When tetragonal K$_6$Ta$_4$O$_{13}$ [P4/mmm] is calculated with a calculation of effective masses (r²SCAN on HSE06's structure, without spin-orbit coupling), the electron effective mass for density of states calculations is 1.23 mₑ, the valence-band DOS effective mass is 2.74 mₑ, the average effective mass of holes is 2.15 mₑ, the minimum interband spacing to the next-higher band over near-edge electron states is 2.00 eV, the lightest principal electron mass is 0.89 mₑ and the heaviest principal electron mass is 17.18 mₑ.
We ran r²SCAN+rVV10 on trigonal InGeAsO$_6$ [P312] and found that its electron effective mass for density of states calculations is 0.25 mₑ, its valence-band DOS effective mass is 15.21 mₑ, its minimum interband spacing to the next-higher band over near-edge electron states is 3.96 eV, its lightest principal electron mass is 0.25 mₑ, its heaviest principal electron mass is 0.27 mₑ and its energy separation between the CBM and the opposite-spin conduction band edge is 0.00 eV.
We ran r²SCAN+rVV10 on monoclinic Tl(SO$_4$)F [C2/c] and found that its electron effective mass for density of states calculations is 0.80 mₑ, its valence-band DOS effective mass is 2.99 mₑ, its minimum interband spacing to the next-higher band over near-edge electron states is 1.40 eV, its lightest principal electron mass is 0.67 mₑ, its heaviest principal electron mass is 0.93 mₑ and its energy separation between the CBM and the opposite-spin conduction band edge is 0.00 eV.
We ran r²SCAN+rVV10 on monoclinic TlAg$_3$F$_6$ [P2$_1$/c] and found that its electron effective mass for density of states calculations is 0.46 mₑ, its valence-band DOS effective mass is 12.25 mₑ, its minimum interband spacing to the next-higher band over near-edge electron states is 2.14 eV, its lightest principal electron mass is 0.42 mₑ, its heaviest principal electron mass is 0.50 mₑ and its energy separation between the CBM and the opposite-spin conduction band edge is 0.00 eV.
We ran r2SCAN meta-GGA on rhombohedral YAuO$_2$ [R$\bar{3}$m] and found that its electron effective mass for density of states calculations is 1.13 mₑ, its valence-band DOS effective mass is 5.67 mₑ, its minimum interband spacing to the next-higher band over near-edge electron states is 1.76 eV, its lightest principal electron mass is 0.35 mₑ, its heaviest principal electron mass is 0.87 mₑ and its energy separation between the CBM and the opposite-spin conduction band edge is 0.00 eV.
We ran r²SCAN, without spin-orbit coupling, at 300 K on Ca7Ag16CdTe16 [P2/m] and found that its electron effective mass for density of states calculations is 0.56 mₑ and its valence-band DOS effective mass is 1.13 mₑ.
We ran r²SCAN, without spin-orbit coupling, at 300 K on celestite (SrSO$_4$) and found that its electron effective mass for density of states calculations is 0.49 mₑ and its valence-band DOS effective mass is 7.50 mₑ.
When orthorhombic TiO$_2$ [Pbcn] is calculated with r²SCAN, at 300 K, the electron effective mass for density of states calculations is 2.12 mₑ and the valence-band DOS effective mass is 6.31 mₑ.
When In2(CN2)3 [R-3c] is calculated with a calculation of effective masses (r²SCAN on HSE06's structure, without spin-orbit coupling), the electron effective mass for density of states calculations is 0.91 mₑ, the valence-band DOS effective mass is 7.25 mₑ, the average effective mass of holes is 2.91 mₑ, the minimum interband spacing to the next-higher band over near-edge electron states is 1.15 eV, the lightest principal electron mass is 0.42 mₑ and the heaviest principal electron mass is 1.37 mₑ.
When AsS3 [P4132] is calculated with r²SCAN+rVV10, without spin-orbit coupling, at 300 K, the electron effective mass for density of states calculations is 4.94 mₑ and the valence-band DOS effective mass is 2.74 mₑ.
When monoclinic Mg$_3$Te$_2$Se [Cc] is calculated with r²SCAN+rVV10, the electron effective mass for density of states calculations is 0.20 mₑ, the valence-band DOS effective mass is 2.61 mₑ, the minimum interband spacing to the next-higher band over near-edge electron states is 0.88 eV, the lightest principal electron mass is 0.21 mₑ, the heaviest principal electron mass is 0.21 mₑ and the energy separation between the CBM and the opposite-spin conduction band edge is 0.00 eV.
We ran r²SCAN+rVV10 on orthorhombic CaSnO$_3$ and found that its electron effective mass for density of states calculations is 0.41 mₑ, its valence-band DOS effective mass is 6.42 mₑ, its minimum interband spacing to the next-higher band over near-edge electron states is 2.50 eV, its lightest principal electron mass is 0.39 mₑ, its heaviest principal electron mass is 0.45 mₑ and its energy separation between the CBM and the opposite-spin conduction band edge is 0.00 eV.